DFT results

Ge1 Si5 in C2/m; MS2; calculated smallest valence-to-conduction band gap at the same k-point: 0.930 eV
H3 Lu1 O3 in P6_3, biaxially strained by -1.5% in the (11-20) plane; PBE; hole effective mass (harmonic mean over directions): 1.099 mₑ